LDA run on PtOF2 (Pca21), 2D sheet, 2 layers finished: CBM depth below vacuum = 8.65 eV
r2SCAN run on Zr6NO (R-3), neutral O vacancy defect (Vac(O)), 32-atom cell finished: density of electronic states g(E) within roughly 0.4 eV on either side of the Fermi level = 0.670 states/eV per atom
r2SCAN run on Co3Ag2Al3 (C2), neutral Al-on-Ag antisite defect (Al(Ag)) (next to 2 Ag, 6 Al and 4 Co), 32-atom cell finished: average outward displacement of the defect's nearest neighbors = -0.037 Å, greatest distance moved by any host atom = 0.127 Å
r²SCAN+D3(BJ) run on ordered PtSe1.6Te0.4 (P-3m1), neutral Se-on-Pt antisite defect (Se(Pt)) (site 1 of 3), 45-atom cell finished: density of electronic states g(E) within roughly 0.4 eV on either side of the Fermi level = 0.266 states/eV per atom
PBEsol run on B27-TiB, Al substitutional on B (Al(B)), 1 in 16 finished: substitution energy E_sub = 3.06 eV
SevenNet-l3i5+D3(BJ) (machine-learned potential) run on CsPbBr3 (Cmcm), S substitutional on Br (S(Br)) (4-fold site), 1 in 18 finished: substitution energy E_sub = 1.88 eV
PBEsol+SOC run on Fe5Ni7 (C2/m) finished: density of electronic states g(E) within roughly 0.4 eV on either side of the Fermi level = 1.023 states/eV per atom, maximum spin magnetic moment on a single atom = 2.590 μB, largest orbital moment magnitude on any atom = 0.050 μB
r2SCAN run on HfCoNiSi3 (R3m), Al substitutional on Ni (Al(Ni)), 1 in 4 finished: a = 3.872 Å, c = 20.03 Å, avg. dopant–NN distance (7 neighbors) = 2.596 Å, change in average atomic volume = 0.119 %
HSE06 run on RbNaZnS2 (C2/c) finished: a = 8.184 Å, b = 11.72 Å, c = 6.471 Å, density = 3.068 g/cm3, average nearest-neighbour interatomic distance = 2.635 Å, conventional-cell β = 123.9 °
HSEsol run on Mn2Fe4GeGa (Amm2) finished: density of electronic states g(E) within roughly 0.4 eV on either side of the Fermi level = 0.471 states/eV per atom, DOS spin polarization near E_F = -43.32 %, maximum spin magnetic moment on a single atom = 3.402 μB
LDA run on MgS (P42/mnm), (001) surface plane, 10.2 Å film finished: ionization potential = 6.08 eV
optB88-vdW run on Ga4SeS3 (P-6m2), Al substituting for Ga (site 3 of 4), 1 in 32 finished: computed widest DOS gap near the Fermi level E_F = 1.335 eV, computed HOMO-LUMO gap = 1.335 eV
rVV10 run on ZrReS4 (C2/m), 2D sheet, 1 layer finished: formation enthalpy = -0.93 eV/atom
r²SCAN+D3(BJ) run on VSe2H (R3m), 2D sheet, 1 layer finished: CBM depth below vacuum = 4.35 eV
SCAN+rVV10 run on MgZrPd (P31m) (remark: doubtful: the average over energy may be far from the value at the Fermi level itself, and can even change the other way) finished: density of electronic states g(E) within roughly 0.4 eV on either side of the Fermi level = 0.780 states/eV per atom
PBEsol run on K2NaIrH6 (Fm-3m), Ti substituting for Ir, 1 in 4 finished: total magnetization of the cell = 1 μB, maximum spin magnetic moment on a single atom = 0.616 μB